Simulation summary

Crystal  Symmetry  System  Method  Bond length P-N (the shortest at the defect) [Å]
beta-Si3N4  P63/m  Mg on Si's site next to P on Si's site, charge 0, C1 symmetry  HSE06 at r2SCAN's lattice  1.566